First-principles data

Within r2SCAN+D3(BJ), C₂F₆Hg₂O₆S₂ (#2) (under 3 GPa) is found to have a longest distance from F to its first shell of neighbours of 1.332 Å and a change in volume of -12.54 %. C6H6BFO2 (P21/c) (+2% biaxial strain in the (010) plane) was studied in HSE06+D3, where its longest distance from F to its first shell of neighbours equals 1.356 Å and its strain normal to the (010) plane equals -0.672 %. Within r2SCAN+D3(BJ), ZnAs₂F₁₂ (#2) (under 1.5 GPa) is found to have a longest distance from F to its first shell of neighbours of 2.025 Å and a change in volume of -4.329 %. Within HSE06+D3, alpha-CF₄ (#15) (under 4 GPa) is found to have a longest distance from F to its first shell of neighbours of 1.322 Å and a change in volume of -20.63 %.